Task: estimate the r²SCAN result for a H–vacancy defect pair (H_{i}–V_{Cu}) in CuAl [C2/m, no. 12] (V_Cu on Wyckoff 4i with nearest neighbor Al at 2.38 Å, β = 125°).
Answer: relaxation volume in a 240-site supercell -4.3 Å3, d_min(defect–Al) 1.88 Å, H–vacancy-centre distance 1.52 Å and Bader charge of the H defect atom -1.02 e

Q: What does r²SCAN give for an O–Sn defect pair (OAs–SnGa) in gallium(III) arsenide (GaAs) (lowest formation energy configuration for each q) (remark: the pair may not be bound)?
A: The trace of the relaxation volume tensor for q = +2, E_F at the VBM is 0.8 Å3, the V_rel (q = +2, E_F = CBM) is 36.3 Å3, the minimum dE_f/dε over defect orientations for biaxial tensile strain in the (001) plane, q = +2, E_F at the VBM is -7 meV/%, the upper bound over defect orientations of the formation energy change per unit tensile biaxial strain in the (001) plane, charge +2, Fermi level at VBM is 2 meV/%, the minimum ∂E_form/∂ε over orientations, uniaxial tension along [110] with lateral relaxation, charge state +2, Fermi level at E_v is -37 meV/% and the maximum strain derivative of the defect formation energy over orientations, uniaxial tension along [110], charge state +2, Fermi level at the VBM is 35 meV/%.

Q: What does HSE06 give for Hf on La's site next to a vacancy of O in hexagonal La2O3 [P-3m1] (in its lowest form at each charge) (remark: not checked against measurements)?
A: The trace of the relaxation volume tensor for q = +2, E_F at the VBM is -7.2 Å3 and the V_rel (q = +2, E_F = CBM) is -5.6 Å3.

Task: estimate the HSE06 result for a Ge–C defect pair (Ge_{C}–C_{i}) in diamond (carbon) (lowest formation energy configuration for each q).
Answer: trace of the relaxation volume tensor for q = +1, E_F at the VBM 20.9 Å3, V_rel (q = +1, E_F = CBM) 21.8 Å3, minimum dE_f/dε over defect orientations for biaxial tensile strain in the (001) plane, q = +1, E_F at the VBM -1284 meV/%, upper bound over defect orientations of the formation energy change per unit tensile biaxial strain in the (001) plane, charge +1, Fermi level at VBM -756 meV/%, minimum ∂E_form/∂ε over orientations, uniaxial tension along [110] with lateral relaxation, charge state +1, Fermi level at E_v -654 meV/% and maximum strain derivative of the defect formation energy over orientations, uniaxial tension along [110], charge state +1, Fermi level at the VBM -329 meV/%

Q: What does r²SCAN give for interstitial In (In_{i}) in aluminium arsenide (AlAs) (at the energy minimum of the migration path) (remark: a rival form or path lies close; not checked against measurements)?
A: The trace of the relaxation volume tensor for q = +1, E_F at the VBM is 24.9 Å3 and the V_rel (q = +1, E_F = CBM) is 21.8 Å3.

Task: estimate the r²SCAN result for interstitial Au in HfSiO4 [I41/amd] (in the lowest form on its migration path) (remark: not checked against measurements).
Answer: trace of the relaxation volume tensor for q = +1, E_F at the VBM 14.0 Å3 and V_rel (q = +1, E_F = CBM) 18.0 Å3

Q: What does HSE06 give for Mg on Ga's site next to N on P's site in zinc-blende GaP [F-43m] (in its lowest form at each charge) (remark: not checked against measurements)?
A: The trace of the relaxation volume tensor for q = -1, E_F at the VBM is -16.6 Å3, the V_rel (q = -1, E_F = CBM) is -13.5 Å3, the change in formation energy per unit tensile biaxial strain in the (001) plane for charge state -1 with the Fermi level at the valence band maximum is 104 meV/%, the minimum ∂E_form/∂ε over orientations, uniaxial tension along [110] with lateral relaxation, charge state -1, Fermi level at E_v is 41 meV/% and the maximum strain derivative of the defect formation energy over orientations, uniaxial tension along [110], charge state -1, Fermi level at the VBM is 60 meV/%.

Q: What does HSE06 give for a F–La defect pair (FO–LaHf) in monoclinic hafnium dioxide [P2_1/c, no. 14] (lowest formation energy configuration for each q) (remark: not checked against measurements)?
A: The relaxation volume ΔV_rel of the 0 charge state is 14.5 Å3, the dE_f/dε for biaxial strain in the (001) plane, tension positive, q = 0 is -266 meV/% and the ∂E_form/∂ε for [100] uniaxial loading with free lateral relaxation, tensile strain positive, charge 0 is -99 meV/%.

Q: What does HSE06 give for a Be–Cd defect pair (BeGa–CdGa) in gallium(III) nitride (GaN) (lowest formation energy configuration for each q) (remark: not checked against measurements)?
A: The trace of the relaxation volume tensor for q = -1, E_F at the VBM is 1.4 Å3, the V_rel (q = -1, E_F = CBM) is -4.7 Å3, the change in formation energy per unit tensile biaxial strain in the (001) plane for charge state -1 with the Fermi level at the valence band maximum is 13 meV/%, the minimum ∂E_form/∂ε over orientations, uniaxial tension along [100] with lateral relaxation, charge state -1, Fermi level at E_v is -16 meV/% and the maximum strain derivative of the defect formation energy over orientations, uniaxial tension along [100], charge state -1, Fermi level at the VBM is 15 meV/%.

Q: What does r²SCAN give for interstitial P (P_{i}) in vanadium disilicide (VSi2) [P6_222, no. 180] (ground-state configuration, P adjacent to 4 Si and 4 V) (remark: rough, from a coarse k-mesh)?
A: The relaxation volume is 18.0 Å3.

Q: What does HSE06 give for a P–vacancy defect pair (PSi–VSi) in alpha-quartz silicon dioxide (lowest formation energy configuration for each q) (remark: depends on the cell's size; not checked against measurements)?
A: The trace of the relaxation volume tensor for q = +1, E_F at the VBM is -35.1 Å3 and the V_rel (q = +1, E_F = CBM) is -18.2 Å3.

Q: What does r²SCAN give for an added Y atom in Al2Y [Fd-3m] (having taken the site of one Al, which it pushed off)?
A: The relaxation volume in a 192-site supercell is 46.1 Å3 and the d_min(defect–Al) is 2.93 Å.